Calculated properties

We ran LDA (VWN) on Pd4ZnPb (No. 187) and found that its D(E) averaged from about 0.2 eV below to about 0.2 eV above EF is 0.395 states/eV per atom.
When Y2MnCoO6 (P-6m2) is calculated with r2SCAN (remark: not the ground state), the D(E) averaged from about 0.2 eV below to about 0.2 eV above EF is 0.265 states/eV per atom, the spin polarisation in the vicinity of the Fermi level is -81.08 % and the max. atomic spin moment ms is 3.175 Bohr magnetons.
We ran revPBE on Li3In (No. 225) (under uniaxial strain of -1.5% in the [110] direction) and found that its D(E) averaged from about 0.2 eV below to about 0.2 eV above EF is 0.397 states/eV per atom and its average vF is 8.487 10⁵ m/s.
When Ru3Ni3P4 (No. 25) (under uniaxial strain of +0.8% in the [001] direction) is calculated with PBE, the D(E) averaged from about 0.2 eV below to about 0.2 eV above EF is 0.595 states/eV per atom, the energy relative to the unstrained structure is 1.483 meV/atom and the uniaxial stress (+ tensile, − compressive) is 0.891 GPa.
We ran r²SCAN+rVV10 on SbB3N4 (No. 187) and found that its D(E) averaged from about 0.2 eV below to about 0.2 eV above EF is 0.286 states/eV per atom.
We ran SCAN on NbRuNiSi2 (No. 119) and found that its D(E) averaged from about 0.2 eV below to about 0.2 eV above EF is 0.517 states/eV per atom.
When AsBNP (No. 156) is calculated with LDA, the D(E) averaged from about 0.2 eV below to about 0.2 eV above EF is 0.411 states/eV per atom and the average vF is 3.882 10⁵ m/s.
We ran PBE on Au2GeP2 (No. 63) (remark: doubtful) and found that its D(E) averaged from about 0.2 eV below to about 0.2 eV above EF is 0.302 states/eV per atom.
When CuSbSe2 (R3m) is calculated with AM05, the D(E) averaged from about 0.2 eV below to about 0.2 eV above EF is 0.452 states/eV per atom and the average vF is 3.651 10⁵ m/s.
When CuAl (R-3m) is calculated with revPBE, the D(E) averaged from about 0.2 eV below to about 0.2 eV above EF is 0.352 states/eV per atom.
We ran PBEsol on Ge2SiC (No. 8) (under uniaxial strain of +1.5% in the [001] direction) and found that its D(E) averaged from about 0.2 eV below to about 0.2 eV above EF is 0.106 states/eV per atom, its energy relative to the unstrained structure is 1.728 meV/atom and its uniaxial stress (+ tensile, − compressive) is 2.302 GPa.
We ran r²SCAN+D3(BJ) on YbSi (Cmcm) and found that its D(E) averaged from about 0.2 eV below to about 0.2 eV above EF is 0.322 states/eV per atom and its average vF is 3.836 10⁵ m/s.
When NiFe (No. 141) is calculated with LAK, the D(E) averaged from about 0.2 eV below to about 0.2 eV above EF is 0.673 states/eV per atom, the average vF is 3.646 10⁵ m/s, the spin polarisation in the vicinity of the Fermi level is -62.42 % and the max. atomic spin moment ms is 3.085 Bohr magnetons. Measurements on Fe0.5Ni0.5 (alloy, Fm-3m) find an ordered moment of 2.54 μB (single crystal, for Fe, 300 K, disordered, neutron scattering).
We ran rSCAN on MoRu2Ni2Al4 (No. 156) (constrained to the MoRu2Pt2Al4 lattice) and found that its D(E) averaged from about 0.2 eV below to about 0.2 eV above EF is 0.761 states/eV per atom.
We ran PW91 on ordered Co2Ge0.5Si0.5 (No. 187) and found that its D(E) averaged from about 0.2 eV below to about 0.2 eV above EF is 1.047 states/eV per atom.
When IrInAs (F-43m) is calculated with PBE, the D(E) averaged from about 0.2 eV below to about 0.2 eV above EF is 0.511 states/eV per atom and the average vF is 5.960 10⁵ m/s.